First-principles data

CuAlSi2N4 (space group I-4); r²SCAN; modulus of elasticity in shear 135 GPa; Young modulus 339 GPa
MoBr2F2 (space group Cmce); r2SCAN+U+rVV10; modulus of elasticity in shear 13 GPa; Young modulus 32 GPa
LiMnAl2 intermetallic (space group Fm-3m); r²SCAN; modulus of elasticity in shear 51 GPa; Young modulus 125 GPa
CoSi2P4 (space group C2); r²SCAN; modulus of elasticity in shear 59 GPa; Young modulus 150 GPa
lanthanum manganese nitride (La2MnN2) (space group I4/mmm); r²SCAN; modulus of elasticity in shear 66 GPa; Young modulus 163 GPa
CoRu3 intermetallic (space group P-6m2); r²SCAN; modulus of elasticity in shear 161 GPa; Young modulus 408 GPa
FeV(BO3)2 (space group P2/c); r2SCAN+U; modulus of elasticity in shear 101 GPa; Young modulus 258 GPa
scandium titanium oxide (ScTi2O5) (space group Cc); r2SCAN+U; modulus of elasticity in shear 86 GPa; Young modulus 224 GPa
ScPd2Ga intermetallic (space group Fm-3m); r²SCAN; modulus of elasticity in shear 35.3 GPa; Young modulus 98 GPa
Al2CS (space group P-3m1); r2SCAN+rVV10; modulus of elasticity in shear 37 GPa; Young modulus 91 GPa
Cu2Be intermetallic (space group Fd-3m); r²SCAN; modulus of elasticity in shear 55 GPa; Young modulus 146 GPa
zirconium tantalum nitride (Zr4TaN4) (space group I4/m); r²SCAN; modulus of elasticity in shear 143 GPa; Young modulus 359 GPa